Simulation summary

Within an optimally tuned hybrid (PBE-based), (H3O)2Sr(SO4)2 (P-3) is found to have an optimally tuned α_SR of 40.0 % and a ⟨r²⟩ − ⟨r⟩² of the Wannier function used for tuning of 3.13 Å².
rhombohedral KOsO₃ (No. 166) was studied in DFT-r2SCAN, where its maximum atomic magnetic moment μ_max equals 1.03 μB, its saturation magnetisation μ_0M_s equals 0.00 T and its energy advantage of parallel spin alignment over the best alternative arrangement equals -156 meV per magnetic atom.
Within DFT-r2SCAN, monoclinic Sr₂NiH₄ (No. 15) is found to have a V/N of 15.1 Å3/atom.
Within DFT-r2SCAN, rhombohedral Fe₃Co₃Pd₂ (No. 166) is found to have a magnetic moment per atom of 1.94 μ_B/atom.
Within DFT-HSE06, Cs2CuAuH6 (I4/mmm) is found to have a computed lowest direct bandgap of 3.18 eV.
Within DFT-r2SCAN, orthorhombic Li₄GeO₄ (No. 63) is found to have an ion-clamped dielectric constant (r²SCAN) of 2.80.
Within DFT-r2SCAN, rhombohedral Lu₂CS (No. 166) is found to have a V/N of 17.3 Å3/atom.
Ce2Be10C7 (I4/mmm) was studied in DFT-PBE, where its magnetic moment per atom equals 0.00 μ_B/atom.
Within G0W0 with spin-orbit coupling, monoclinic LuOCl (No. 12) is found to have a computed band gap E_g of 6.69 eV.
Within DFT-PBE, hexagonal BaAuSb (No. 194) is found to have a theoretical density of 7.93 g/cc, a decomposition energy (negative if stable) of -159 meV atom⁻¹, an E_coh per atom of 3.48 eV/atom and a D(E_F) of 0.044 per eV per atom.
hexagonal Hf₅Ga₄ (No. 193) was studied in DFT-r2SCAN, where its E_f equals -0.51 eV/atom.
Within DFT-r2SCAN, tetragonal Ta₂Co₄RhIr (No. 123) (remark: the magnetic order is undecided) is found to have a maximum atomic magnetic moment μ_max of 1.10 μB, a saturation magnetisation μ_0M_s of 0.38 T, an absolute value of the spin polarization at E_F of 69 % and an energy advantage of parallel spin alignment over the best alternative arrangement of 2 meV per magnetic atom.
Within DFT-HSE06, corundum-type In₂O₃ (No. 167) is found to have a computed lowest direct bandgap of 2.78 eV, a theoretical density of 7.27 g/cc and a decomposition energy (negative if stable) of 26 meV atom⁻¹. In experiments on In2O3 (R-3c), the density is 7.31 g/cm³ (rhombohedral, calculated from the unit cell). In experiments on In2O3 (Ia-3), the optical gap is 3.7 eV.
monoclinic Li₄SbS₂Br₃ (No. 11) was studied in r2SCAN+D4, where its magnetic moment per atom equals 0.00 μ_B/atom.
cubic Ra₂RuBr₆ (No. 225) was studied in DFT-HSE06, where its computed band gap E_g equals 2.82 eV.
Within r2SCAN+U, Zn2CoWO6 (R3) is found to have a computed band gap E_g of 2.62 eV.
monoclinic Hf(SeO₃)₂ (No. 14) was studied in DFT-HSE06, where its E_f equals -1.73 eV/atom.
rhombohedral BaZn(SeO₃)₂ (No. 148) was studied in DFT-PBE, where its magnetic moment per atom equals 0.00 μ_B/atom.
hexagonal BC₃ (No. 194) was studied in r2SCAN+rVV10, where its theoretical density equals 1.94 g/cc, its decomposition energy (negative if stable) equals 236 meV atom⁻¹ and its E_coh per atom equals 7.16 eV/atom.
Within DFT-r2SCAN, monoclinic Ti₂O₂F (No. 15) is found to have an E_f of -2.99 eV/atom.
Within DFT-r2SCAN, RuB2 (Pmmn) is found to have a magnetic moment per atom of 0.00 μ_B/atom.
Within DFT-r2SCAN, rhombohedral NaInSeS (No. 160) is found to have a magnetic moment per atom of 0.00 μ_B/atom.
Within DFT-HSE06, Li3AsSe3 (R3c) is found to have a computed lowest direct bandgap of 2.76 eV.
Within DFT-r2SCAN, cubic Mg₃Au (No. 198) is found to have a theoretical density of 5.14 g/cc, a decomposition energy (negative if stable) of 285 meV atom⁻¹, an E_coh per atom of 2.29 eV/atom and a D(E_F) of 0.40 per eV per atom.